Computed values

CaOsCoC2 [I-4m2] by LDA → electronic density of states near the Fermi level (within about 0.2 eV) 0.425 states/eV per atom
ZrTi6Sn4 [R-3m], -2% biaxial strain in the (0001) plane by MS1 → calculated E_gap 0.0 eV
C6H8O4 [No. 2] by r²SCAN+D3(BJ) → calculated E_gap 3.5 eV
NaLa2TaO6 [P21/c], +0.8% biaxial strain in the (100) plane by r2SCAN → longest La bond length in the first coordination shell 2.848 Å, strain perpendicular to the (100) plane -0.565 %